DFT results

Within r2SCAN+rVV10, rubidium sodium scandium chloride (RbNaScCl5) [C2/c, No. 15] is found to have a V/N of 28 Å3/atom.